Computed values

When Cl2O3Si2 in No. 148 is calculated with derived from a search for surface states (r²SCAN+rVV10) (remark: a learned potential puts a cut that couldn't be used 0.31 J/m² lower), the fraction of the bulk semilocal band gap retained at the surface is 36 %.